According to r²SCAN, the Zr–Si complex (ZrLa–SiLa) in hexagonal lanthana (charge +2, C1 but nearly Cs symmetry, local vibrational mode: the 4th highest of 4 found about its light atoms) (remark: its lab check passed, but had no case like this) has a change in harmonic wavenumber when the defect's silicon-28 atom is replaced by silicon-30 of -6.3 cm⁻¹. According to r²SCAN, the N–B complex (N_i–B_Ga) in wurtzite gallium(III) nitride (charge +3, Cs symmetry, local vibrational mode: the 11th highest of 13, in a phonon gap) (remark: its lab check passed, but had no case like this) has an isotopic shift in harmonic frequency on replacing the defect's ¹⁴N with ¹⁵N of -1.8 cm⁻¹ and a change in harmonic wavenumber when the defect's boron-11 atom is replaced by boron-10 of 1.6 cm⁻¹. According to r²SCAN, the P–C complex (PSi–CSi) in zinc-blende silicon carbide (3C polytype, charge +1, Cs symmetry, local vibrational mode: the 2nd highest of 6, mostly of atoms other than the defect's C and P, in a phonon gap) (remark: its lab check passed, but had no case like this) has a ¹²C→¹³C isotope shift of the harmonic frequency for the defect's C atom of -1.0 cm⁻¹.